r2SCAN gives WTcIr2 intermetallic (P4/mmm) a spin polarisation of the current, negative for the minority spin of -15 %, a lowest plasma frequency of any direction of 6.05 eV, a highest plasma frequency of any direction of 6.77 eV, a resistivity times mean free path of 8.2 10⁻¹⁶ Ω m², a resistivity times mean free path, along the best axis of 7.9 10⁻¹⁶ Ω m² and a resistivity times mean free path, along the worst axis of 8.4 10⁻¹⁶ Ω m².
r2SCAN gives MoBe2 (P63/mmc) a spin polarisation of the current, negative for the minority spin of 0.00 %, a lowest plasma frequency of any direction of 2.61 eV, a highest plasma frequency of any direction of 3.23 eV, a resistivity times mean free path of 25.8 10⁻¹⁶ Ω m², a resistivity times mean free path, along the best axis of 20.5 10⁻¹⁶ Ω m² and a resistivity times mean free path, along the worst axis of 29.7 10⁻¹⁶ Ω m².
r2SCAN predicts that the praseodymium ruthenium silicide PrRu2Si2 (Fddd) has a spin polarisation of the current, negative for the minority spin of 0.00 %, a lowest plasma frequency of any direction of 2.65 eV, a highest plasma frequency of any direction of 3.98 eV, a resistivity times mean free path of 18.9 10⁻¹⁶ Ω m², a resistivity times mean free path, along the best axis of 13.3 10⁻¹⁶ Ω m² and a resistivity times mean free path, along the worst axis of 26.2 10⁻¹⁶ Ω m².
r2SCAN gives Ta2FeOsAl2 (C2/m) a spin polarisation of the current, negative for the minority spin of 17 %, a lowest plasma frequency of any direction of 3.38 eV, a highest plasma frequency of any direction of 4.35 eV, a resistivity times mean free path of 13.8 10⁻¹⁶ Ω m², a resistivity times mean free path, along the best axis of 11.1 10⁻¹⁶ Ω m² and a resistivity times mean free path, along the worst axis of 16.4 10⁻¹⁶ Ω m².
r2SCAN gives Nb2FeAl3 (P63/mmc) a spin polarisation of the current, negative for the minority spin of 0.00 %, a lowest plasma frequency of any direction of 2.36 eV, a highest plasma frequency of any direction of 2.40 eV, a resistivity times mean free path of 28.6 10⁻¹⁶ Ω m², a resistivity times mean free path, along the best axis of 28.1 10⁻¹⁶ Ω m² and a resistivity times mean free path, along the worst axis of 29.6 10⁻¹⁶ Ω m².
r2SCAN gives Ta3Co6Ga2Al intermetallic (Immm) a spin polarisation of the current, negative for the minority spin of 100 %, a lowest plasma frequency of any direction of 2.93 eV, a highest plasma frequency of any direction of 3.15 eV, a resistivity times mean free path of 27.1 10⁻¹⁶ Ω m², a resistivity times mean free path, along the best axis of 26.1 10⁻¹⁶ Ω m² and a resistivity times mean free path, along the worst axis of 29.4 10⁻¹⁶ Ω m².
r2SCAN gives Ru5GaAl7 intermetallic (I4mm) a spin polarisation of the current, negative for the minority spin of 0.00 %, a lowest plasma frequency of any direction of 2.02 eV, a highest plasma frequency of any direction of 4.37 eV, a resistivity times mean free path of 22.6 10⁻¹⁶ Ω m², a resistivity times mean free path, along the best axis of 16.9 10⁻¹⁶ Ω m² and a resistivity times mean free path, along the worst axis of 66.9 10⁻¹⁶ Ω m².
r2SCAN predicts that Ta2FeAl3 (R-3m) has a spin polarisation of the current, negative for the minority spin of 5 %, a lowest plasma frequency of any direction of 3.22 eV, a highest plasma frequency of any direction of 3.59 eV, a resistivity times mean free path of 17.2 10⁻¹⁶ Ω m², a resistivity times mean free path, along the best axis of 16.8 10⁻¹⁶ Ω m² and a resistivity times mean free path, along the worst axis of 18.0 10⁻¹⁶ Ω m².